Zr5Ga3 (space group I4/mcm) / PET-OMAD-S (machine-learned potential) (remark: without LO-TO splitting) / maximum zone-center phonon frequency (no LO-TO splitting): 237 1/cm
tetragonal germanium disulphide (space group P4$_2$/nmc, #137), substitutional vanadium impurity at the Ge site, substituted fraction x = 1/8 / PBEsol+DMFT / maximum PM-phase persistent d-shell moment: 1.037 Bohr magnetons / largest instantaneous d-electron local moment: 1.856 Bohr magnetons
PbGe$_2$Br$_6$, ultrathin sheet / PBEsol / ionization potential (IP): 6.50 eV
cubic MgNi$_3$B (space group Pm$\bar{3}$m, #221), V$_{B}$ (q = 0), supercell of 35 atoms / HISS (remark: doubtful: the average over energy may be far from the value at the Fermi level itself, and can even change the other way) / near-Fermi-level density of states (DOS, window half-width ≈ 0.4 eV): 0.373 states/eV per atom
monoclinic Cs$_2$PbGe$_2$Te$_4$ (space group C2/m, #12) / r²SCAN-L (remark: doubtful: it includes the strain energy of another functional's geometry) / formation energy per atom: -0.60 eV per atom
Sc3AuO6 (space group P-1) / DD-RSH-CAM / calculated largest gap near E$_F$: 4.760 eV / calculated occupied-unoccupied gap: 4.760 eV
YLu3Cu4C4 (space group I-42m) / LDA+SOC (remark: doubtful: it includes the strain energy of another functional's geometry) / alloy formation enthalpy from the P42/mmc parent compounds YCuC and LuCuC: 1.552 meV/atom
SbS$_2$, Te$_{S}$ (next to 1 Sb) in a sheet, substituted fraction x = 1/20 / LDA (remark: doubtful: the cells may differ in a second way, such as a distortion that only some of them made, so their differences needn't come from the stated change) / ionization potential (IP): 5.14 eV
monoclinic Pt$_2$AgGe (space group C2/m, #12) / PBEsol / cell volume per atom: 15.5 Å3/atom
monoclinic MgZn$_5$S$_5$Se (space group Pm, #6), Ga$_{Zn}$ (site 3 of 5), substituted fraction x = 1/20 / PBEsol / calculated largest gap near E$_F$: 1.688 eV / calculated occupied-unoccupied gap: 0.000 eV
monoclinic Fe$_4$RhPt (space group P2/m, #10) / PBEsol / cell volume per atom: 12.6 Å3/atom
hexagonal Mg$_6$ZnAl (space group P$\bar{6}$m2, #187), Sn$_{Al}$, substituted fraction x = 1/6 / r2SCAN / near-Fermi-level density of states (DOS, window half-width ≈ 0.4 eV): 0.354 states/eV per atom
monoclinic ScAlGe(1 0 0) surface (space group C2/m, #12), 8.2 Å thin film / PBEsol / γ$_{surf}$: 1.11 J m⁻²
Sc3Bi2Se (space group C2/m), neutral Bi vacancy (site 2 of 3), 36-atom cell, from the pure elements / HSE06 (remark: doubtful: it includes the strain energy of another functional's geometry) / defect formation energy: 2.84 eV
trigonal RhCo$_2$Ni (space group P3m1, #156) / PBEsol / bulk modulus B$_0$: 246 GPa
tetragonal LaCoIn$_5$ (space group P4/mmm, #123), Y$_{La}$, substituted fraction x = 1/4 / AM05 / near-Fermi-level density of states (DOS, window half-width ≈ 0.4 eV): 0.477 states/eV per atom
LaZrCu (space group Cmcm) / MACE-MPA-0 (machine-learned potential) / formation energy per atom: -0.05 eV per atom
SrCa3Zr4O12 (space group Pm) / rSCAN (remark: doubtful: it includes the strain energy of another functional's geometry) / alloy formation enthalpy from the Pnma parent compounds SrZrO$_3$ and CaZrO$_3$: 7.105 meV/atom
cubic ZrCo$_4$Pd (space group F$\bar{4}$3m, #216), Zr$_{Pd}$ (q = 0), relative to the pure elements, supercell of 24 atoms / HSE06 (remark: doubtful: it includes the strain energy of another functional's geometry) / defect formation energy: -0.44 eV
Ca3Cu2Ga9 (space group Immm), Si substituting for Ga (6-fold site), 5.56% Si / PBEsol / near-Fermi-level density of states (DOS, window half-width ≈ 0.4 eV): 0.304 states/eV per atom
tetragonal La$_4$SnPb$_3$O$_4$ (space group I4mm, #107) / HISS / calculated VBM–CBM gap: 0.00 eV
orthorhombic BaSr$_2$RhO$_5$(0 1 0) surface (space group Immm, #71), 11.9 Å thin film / PBEsol / γ$_{surf}$: 1.37 J m⁻²
orthorhombic FrRbSb$_3$ (space group Fmmm, #69), Fr$_{Rb}$ (q = 0), supercell of 30 atoms / HSE06 / average outward displacement of the defect's nearest neighbors: 0.065 Å / largest atomic shift in the host crystal: 0.098 Å
RhPd, (11$\bar{2}$0)-oriented film, thickness ≈ 10 Å, Au substituted for the outermost Pd / PBEsol / near-Fermi-level density of states (DOS, window half-width ≈ 0.2 eV): 1.617 states/eV per atom